Computed values

compound & space group & system & method & remark & result \\
\hline
Ga3Au4 & #139 & at the lattice parameters of Au4Al3 & DFT-HSE06 & - & calculated E_g 0.0 eV \\
InRhIrTa & #119 & - & DFT (LDA) & - & DOS near E_F (about ±0.2 eV) 0.403 states/eV per atom; mean magnitude of the group velocity on the Fermi surface 3.124 10⁵ m/s \\
Nb2W3Mo4 & P-3m1 & - & r2SCAN+SOC & - & DOS near E_F (about ±0.2 eV) 0.428 states/eV per atom \\
Sn2Ag2Ba & #139 & (100) plane strained biaxially by +1.5%, remaining dimensions unchanged & optB88-vdW & - & DOS near E_F (about ±0.2 eV) 0.395 states/eV per atom; E(ε) − E(0) 4.315 meV atom⁻¹; avg. in-plane stress (+ = tension) 1.496 GPa \\
AlAuTi & #216 & - & MACE-MPA-0 (machine-learned potential) & - & lowest q = 0 optical phonon frequency ν_opt (minus sign if imaginary) 175.9 cm-1 \\
ZrTiAs2O & C2/m & - & DFT-PBEsol & - & formation enthalpy -1.5 eV/atom \\
Ti2AlRh & P4/mmm & - & DFT-PBEsol & - & mean atomic volume 15 Å3/atom \\
PtRuSc2 & #123 & (100) plane strained biaxially by +3%, remaining dimensions unchanged & DFT-HSE06 & without LO-TO splitting & highest phonon wavenumber at q = 0 (without LO–TO splitting) 317 cm-1 \\
PF5 & P63/mmc & at 0.5 GPa & r2SCAN+D3(BJ) & - & lowest q = 0 optical phonon frequency ν_opt (minus sign if imaginary) 45.41 cm-1 \\
RbNaMg2P2 & P4mm & - & DFT-PBEsol & - & Debye temperature from elastic constants 288.6 K \\
CuBaP & #187 & - & PET-OMAD-S (machine-learned potential) & - & lowest q = 0 optical phonon frequency ν_opt (minus sign if imaginary) 108.5 cm-1 \\
Sr2H4SeS3 & Cm & - & rVV10 & doubtful & harmonic mean of the directional hole effective masses 0.818 mₑ \\